r²SCAN+rVV10 with HSE06 band edges predicts that a Te self-interstitial in cubic MgCd<sub>3</sub>Te<sub>4</sub> in P-43m has a zero phonon line (electron capture at charge +1) of 1.67 eV, a relaxation energy (electron capture at charge +1) of 0.21 eV, a mean phonon energy (electron capture at charge +1) of 18 meV, a lower bound on the Huang Rhys factor (electron capture at charge +1) of 11.4, a classical barrier to nonradiative capture (electron capture at charge +1) of 2.53 eV and an emission peak if radiative (electron capture at charge +1) of 1.46 eV. In the lab, SiC (4H, P63mc) shows an electron affinity of 3.4 eV. r²SCAN gives the (11-20) surface of 4H-SiC in P63mc (ending in SiC over SiC, from the bulk band edges) an electron affinity of 3.48 eV. r²SCAN predicts that orthorhombic YVB<sub>4</sub>(0 1 0) surface in Pbam (top layer 2 B, then Y) has a work function of 4.18 eV. HSE06 gives Mg on Zn's site next to Zn on Ga's site in InGaZnO4 in P2/m (an ordered alloy) (remark: shallow levels aren't counted) a highest stable charge of 0 e and a lowest stable charge of -1 e.